- Ag (111)/Ca2Ge (100) interface: r²SCAN+rVV10 (remark: this method failed a lab check: work of separation) work of separation 1.16 J/m²